compound	symmetry	system	functional	remark	result
ZrTiTe4	P2/m	-3% uniaxial strain along [001]	r2SCAN+D3(BJ)	-	E(ε) − E(0) 6.506 meV per atom; uniaxial normal stress (compression negative) -2.413 GPa
MoTe2	P-6m2	+3% biaxial strain in the (0001) plane, other dimensions held	rev-vdW-DF2	-	E(ε) − E(0) 20.20 meV per atom; mean in-plane normal stress in the tension-positive convention 3.667 GPa
Li₂InAlSeS₃	P1	(001)-plane biaxial strain: +1.6%	BEEF-vdW	-	E(ε) − E(0) 1.403 meV per atom; mean in-plane normal stress in the tension-positive convention 0.644 GPa
CdZn4S5	R3m	+3.6% shear strain between [0001] and [11-20]	PET-OMat-S (machine-learned potential)	-	E(ε) − E(0) 2.168 meV per atom; stress in shear 0.885 GPa
B19 MoRh	Pmma	+2.4% uniaxial strain along [010]	HISS	doubtful	E(ε) − E(0) 12.71 meV per atom
Mn₂Co₃Al	Cmmm	(100)-plane biaxial strain: +1.5%	MACE-MPA-0 (machine-learned potential)	-	E(ε) − E(0) 5.347 meV per atom; mean in-plane normal stress in the tension-positive convention 4.697 GPa
Pb2CdSn2S5	R-3m	-0.75% biaxial strain in the (0001) plane	DFT (PBEsol)	-	E(ε) − E(0) 0.737 meV per atom; mean in-plane normal stress in the tension-positive convention -0.660 GPa
La₃Bi₆SbAs₂	C2/m	(010)-plane biaxial strain: +1%	PET-OMat-S (machine-learned potential)	doubtful: it relaxed to a cell whose proportions differ from the given one's by over 8%	E(ε) − E(0) 2.147 meV per atom; mean in-plane normal stress in the tension-positive convention 1.115 GPa
Lu₂OSeF₂	R3̄m	(112̄0)-plane biaxial strain: +1%	SevenNet-l3i5 (machine-learned potential)	-	E(ε) − E(0) 1.419 meV per atom; mean in-plane normal stress in the tension-positive convention 1.500 GPa
Cs₂SeI₄	I4/mmm	(001)-plane biaxial strain: +1.2%	WC	-	E(ε) − E(0) 0.382 meV per atom; mean in-plane normal stress in the tension-positive convention 0.128 GPa
Li2AgBiBr6	R3	+1% biaxial strain in the (0001) plane	DFT (PBEsol)	-	E(ε) − E(0) 0.644 meV per atom; mean in-plane normal stress in the tension-positive convention 0.385 GPa
InAl₃Sb₂P₂	P3m1	+1% [11̄00] uniaxial strain	PET-MAD-S 1.6 (machine-learned potential)	-	E(ε) − E(0) 0.648 meV per atom; uniaxial normal stress (compression negative) 0.811 GPa